Computed values

The Se_Te× defect (site 3 of 3) in Sr6SeTe5 [C2/m] (supercell size: 36 atoms, reference: pure elements) was studied in SevenNet-l3i5 (machine-learned potential), where its defect formation energy equals -0.52 eV.
The V_Cu× defect in BaCuBi [P63/mmc] (supercell size: 24 atoms, reference: pure elements) was studied in MS-B86bl (remark: doubtful: it includes the strain energy of another functional's geometry), where its defect formation energy equals 0.05 eV.
The V_Ca× defect in CaYPd4Ga2 [P-6m2] (supercell size: 32 atoms, reference: pure elements) was studied in HSE06 hybrid DFT (remark: doubtful: it includes the strain energy of another functional's geometry), where its defect formation energy equals 3.18 eV.
The V_Cu× defect in Rh3Cu [C2/m] (supercell of 32 atoms, under copper-rich conditions) was studied in r2SCAN meta-GGA, where its defect formation energy equals 1.54 eV.
The N_i× defect in neptunium trihydride [P-3m1] (supercell of 48 atoms, under hydrogen-rich conditions) was studied in DFT (PBEsol), where its defect formation energy equals -2.39 eV.
The Ne_i× defect in Cs2V5O13 [I4mm] (supercell size: 40 atoms, reference: pure elements) was studied in DFT (PBEsol), where its defect formation energy equals 0.03 eV.
Within HSE06 hybrid DFT, the v_V× defect (site 1 of 2) in V3GaN [Cmcm] (supercell size: 30 atoms, reference: pure elements) (remark: doubtful: it includes the strain energy of another functional's geometry) is found to have a defect formation energy of 2.28 eV.
The V_Sn× defect in Zr5Zn2Sn [Fmmm] (supercell size: 32 atoms, reference: pure elements) was studied in OFR2 (remark: doubtful: it includes the strain energy of another functional's geometry), where its defect formation energy equals 3.89 eV.
The V_Sb× defect (site 4 of 6) in InAl5Sb6 [P3m1] (supercell size: 48 atoms, reference: pure elements) was studied in DFT (PBEsol), where its defect formation energy equals 3.13 eV.
The V_F× defect (site 1 of 3) in monoclinic sodium hexafluoroferrate (supercell size: 40 atoms, reference: pure elements) was studied in HSE06 hybrid DFT (remark: doubtful: it includes the strain energy of another functional's geometry), where its defect formation energy equals 4.83 eV.
Within r2SCAN+rVV10, a neutral Li vacancy (6-fold site) in Li2MnTeO6 [C2] (30-atom cell, from the pure elements) is found to have a defect formation energy of 4.50 eV.
The V_Sb× defect (next to 1 B and 3 Ga) in GaBSb2 [R3m] (supercell size: 28 atoms, reference: pure elements) was studied in DFT (PBEsol), where its defect formation energy equals 0.98 eV.